[r2SCAN] TiSi (titanium monosilicide) (Fm-3m), ISPIN = 1: formation energy = -0.46 eV per atom [experiment: TiSi (orthorhombic, Pnma): formation enthalpy = -39.2 kcal/mol]
[r2SCAN] NiPdAl2 (P4/mmm): formation energy = -0.77 eV per atom
[r2SCAN] LaGe (lanthanum monogermanide) (Cmcm): formation energy = -0.95 eV per atom
[r2SCAN+rVV10] CaGa2Te4 (I422): formation energy = -0.79 eV per atom
[r2SCAN] ScIrGe (Pnma): formation energy = -1.04 eV per atom
[rev-vdW-DF2] CaZn2As2 (P-3m1): formation energy = -0.69 eV per atom
[r2SCAN+rVV10] HfGeS (P4/nmm): formation energy = -1.23 eV per atom
[r2SCAN] Ho2In (P6_3/mmc): formation energy = -0.48 eV per atom
[r2SCAN+rVV10] PbBi2TeSe3 (P2_1/m): formation energy = -0.39 eV per atom
[r2SCAN] ScCo4Zn8 (I4/mmm): formation energy = -0.15 eV per atom
[r2SCAN] Sc6RhTe2 (P-62m): formation energy = -0.87 eV per atom
[r2SCAN+U] Ca8La8Fe8Sn7GeO48 (P1): formation energy = -2.69 eV per atom
[r2SCAN] LaWBO6 (P2_1): formation energy = -2.91 eV per atom
[r2SCAN] Cs3LaF6 (P21/c): formation energy = -3.53 eV per atom
[r2SCAN+rVV10] YRhO3 (Pnma): formation energy = -2.50 eV per atom
[r2SCAN+rVV10] Nb3WS8 (R3m): formation energy = -1.13 eV per atom
[r2SCAN] Zr3ON (C2/m): formation energy = -1.87 eV per atom
[r2SCAN] Bi3Ta12WO36 (P1): formation energy = -2.74 eV per atom
[r2SCAN] Mg2Pd4CdTl (Pbam): formation energy = -0.47 eV per atom
[r2SCAN] LuIr7 (Fm-3m): formation energy = -0.30 eV per atom
[r2SCAN] triclinic bismuth tantalate: formation energy = -2.42 eV per atom
[rev-vdW-DF2] 1T-ZrSe2 (P-3m1): formation energy = -1.37 eV per atom
[r2SCAN+rVV10] MgRhIn4 (I4/mcm): formation energy = -0.30 eV per atom
[r2SCAN] orthorhombic lanthanum indate (Pnma): formation energy = -2.81 eV per atom